Calculated properties

Calculations on the reaction NiCp(NO)(g) + 5/2 H2(g) → Ni(s) + 5/2 C2H4(g) + NO(g) with CCSD(T) with measured sublimation enthalpies yield a heat of reaction at 298 K (ΔH) of 0.75 eV.
With CCSD(T) with measured sublimation enthalpies, we obtain for the reaction Pt(CH3)3Cp(g) + 8 N2H4(g) → Pt(s) + 8 HCN(g) + 7 H2(g) + 8 NH3(g) a heat of reaction at 298 K (ΔH) of -3.39 eV.
Calculations on the reaction Sc(Me-amd)Cp2(g) + SiH3Cl(g) → ScSi(s) + 5/2 CpH(g) + 3/2 HCN(g) + 9/4 H2(g) + 1/4 N2(g) + HCl(g) (Me-amd: N,N'-dimethylacetamidinate) with ωB97M(2) with measured sublimation enthalpies and rev-vdW-DF2's formation energy of the solid (remark: the same calculation in ωB97M-V missed its lab check) yield a heat of reaction at 298 K (ΔH) of 5.92 eV.
With ωB97M-V with measured sublimation enthalpies and rev-vdW-DF2's formation energy of the solid, we obtain for the reaction 2 CoCp(CO)2(g) + 1/2 Si2Cl6(g) + 5/2 H2(g) → Co2Si(s) + 2 CpH(g) + 4 CO(g) + 3 HCl(g) (remark: this method missed its lab check) a heat of reaction at 298 K (ΔH) of 0.58 eV.
With ωB97M(2) with measured sublimation enthalpies and rev-vdW-DF2's formation energy of the solid, we obtain for the reaction Co(CH2CHCH2)(CO)3(g) + 4 SiH3Cl(g) → CoSi2(s) + 2 SiCl2(g) + 3/2 C2H2(g) + 3 CO(g) + 7 H2(g) (remark: the same calculation in ωB97M-V missed its lab check) a heat of reaction at 298 K (ΔH) of 7.93 eV.
With ωB97M-V with measured sublimation enthalpies, we obtain for the reaction Cu(hfac)(cod)(g) + 4/3 (CH3)3CNH2(g) → Cu(s) + 11/8 cyclo[CHCHCHCHCHCHCHCH](g) + 4/3 CH3C(CH2)CH3(g) + 2 CO(g) + 2/3 N2(g) + 6 HF(g) (cod: 1,5-cyclooctadiene, hfac: hexafluoroacetylacetonate) (remark: this method missed its lab check) a heat of reaction at 298 K (ΔH) of 2.81 eV.
Calculations on the reaction Ti(N(CH3)2)4(g) + 2 SiH3N(CH3)2(g) → TiSi2(s) + 4 HN(CH3)2(g) + 2 CH3NCH2(g) + 2 H2(g) with ωB97M-V with measured sublimation enthalpies and rev-vdW-DF2's formation energy of the solid (remark: this method missed its lab check) yield a heat of reaction at 298 K (ΔH) of 1.87 eV.
With CCSD(T) with measured sublimation enthalpies and rev-vdW-DF2's formation energy of the solid, we obtain for the reaction 10/3 Al(CH3CH(CH2)CH3)3(g) + RuCl4(g) → RuAl2(s) + 4/3 AlCl3(g) + 10 CH3C(CH2)CH3(g) + 5 H2(g) a heat of reaction at 298 K (ΔH) of -2.87 eV.
With CCSD(T) with measured sublimation enthalpies and rev-vdW-DF2's formation energy of the solid, we obtain for the reaction NiCp(NO)(g) + 1/3 Si3H8(g) → NiSi(s) + 2/3 CpH(g) + 1/6 CH2CHCCH(g) + CO(g) + NH3(g) a heat of reaction at 298 K (ΔH) of -3.12 eV.
Calculations on the reaction Ir(hfac)(CO)2(g) + CH3OH(g) + 7/2 O2(g) → Ir(s) + 3 CF2O(g) + 3 CO2(g) + 2 CO(g) + 3/2 H2(g) + H2O(g) (hfac: hexafluoroacetylacetonate) with ωB97M-V with measured sublimation enthalpies (remark: this method missed its lab check) yield a heat of reaction at 298 K (ΔH) of -14.03 eV.
With ωB97M(2) with measured sublimation enthalpies, we obtain for the reaction Co(CH2CHCH2)(CO)3(g) + 1/2 CH3CH2OH(g) → Co(s) + 3/2 CH2CCH2(g) + 1/2 CH3CHO(g) + 3/2 CO2(g) (remark: the same calculation in ωB97M-V missed its lab check) a heat of reaction at 298 K (ΔH) of 3.81 eV.
With ωB97M(2) with measured sublimation enthalpies, we obtain for the reaction WH2Cp2(g) → W(s) + 5/3 CHCCHCHCCH(g) + 8/3 H2(g) (remark: the same calculation in ωB97M-V missed its lab check) a heat of reaction at 298 K (ΔH) of 7.13 eV.
Calculations on the reaction Ru(C6H6)(chd)(g) + 6 NH3(g) → Ru(s) + C6H6(g) + 6 HCN(g) + 10 H2(g) (chd: 1,3-cyclohexadiene) with ωB97M(2) with measured sublimation enthalpies (remark: the same calculation in ωB97M-V missed its lab check) yield a heat of reaction at 298 K (ΔH) of 9.99 eV.
With ωB97M-V with measured sublimation enthalpies, we obtain for the reaction 2 MoOCl4(g) + B2H6(g) → Mo(s) + MoO2Cl2(g) + 2 BCl3(g) + 3 H2(g) (remark: this method missed its lab check) a heat of reaction at 298 K (ΔH) of -4.19 eV.
Calculations on the reaction 3 Al(CH3CH(CH2)CH3)3(g) + Cu(acac)2(g) → CuAl(s) + 2 Al(CH3CH(CH2)CH3)2(acac)(g) + 5 CH3C(CH2)CH3(g) + 5/2 H2(g) (acac: acetylacetonate) with ωB97M-V with measured sublimation enthalpies and rev-vdW-DF2's formation energy of the solid (remark: this method missed its lab check) yield a heat of reaction at 298 K (ΔH) of -2.17 eV.
Calculations on the reaction Cu(hfac)(cod)(g) + 3 Al(CH3)3(g) → CuAl2(s) + Al(hfac)(CH3)2(g) + cod(g) + 7/8 CH3CCH(g) + 35/8 CH4(g) (cod: 1,5-cyclooctadiene, hfac: hexafluoroacetylacetonate) with ωB97M(2) with measured sublimation enthalpies and rev-vdW-DF2's formation energy of the solid (remark: the same calculation in ωB97M-V missed its lab check) yield a heat of reaction at 298 K (ΔH) of -2.29 eV.
With ωB97M-V with measured sublimation enthalpies and rev-vdW-DF2's formation energy of the solid, we obtain for the reaction 7 Al(CH3CH(CH2)CH3)3(g) + 2 Ni(CH2CHCH2)Cp(g) → Ni2Al3(s) + 2 Al(CH3CH(CH2)CH3)2(CH2CHCH2)(g) + 2 AlCp(g) + 17 CH3C(CH2)CH3(g) + 17/2 H2(g) (remark: this method missed its lab check) a heat of reaction at 298 K (ΔH) of 7.53 eV.
With ωB97M-V with measured sublimation enthalpies, we obtain for the reaction RhCp(CO)2(g) + 25/2 O3(g) → Rh(s) + 5 CO2(g) + 2 CO(g) + 25/2 O2(g) + 5/2 H2O(g) (remark: this method missed its lab check) a heat of reaction at 298 K (ΔH) of -50.84 eV.
With CCSD(T) with measured sublimation enthalpies and rev-vdW-DF2's formation energy of the solid, we obtain for the reaction 5 MoOCl4(g) + 26 SiH2I2(g) → Mo5Si3(s) + 5 SiCl4(g) + 13 SiI4(g) + 5 SiO(g) + 26 H2(g) a heat of reaction at 298 K (ΔH) of -17.38 eV.